DFT results

Compound & Case & Functional & Remark & Result \\
\hline
theta-alumina & Al-vacancy-assisted migration of Al-site Y, path: the lowest for long-range travel along one line, charge -3 & HSE06 & a rival form or path lies close; not checked against measurements & pressure derivative of the migration barrier, dE_m/dP 2.5 Å3; biaxial strain sensitivity of the activation energy for migration, (001) plane, tension positive -39 meV/%; strain sensitivity of the diffusion (migration) barrier, ∂E$_{m}$/∂ε, uniaxial stress along [100], tension positive 246 meV/% \\
gallium arsenide & interstitial vanadium diffusion, path: the lowest for long-range travel, charge +2 & HSE06 & the same calculation in r2SCAN missed its lab check & pressure derivative of the migration barrier, dE_m/dP 10.6 Å3; strain derivative of the migration barrier for biaxial strain in the (001) plane (tensile positive), minimum over orientations -57 meV/%; dE_m/dε for in-plane biaxial strain, (001) plane (ε > 0 in tension, max. over orientations) -49 meV/%; smallest signed change in migration barrier per unit tensile strain over all orientations, uniaxial stress along [110] -44 meV/%; maximum strain derivative of the migration barrier over orientations, uniaxial stress along [110] (tensile strain positive) -5 meV/% \\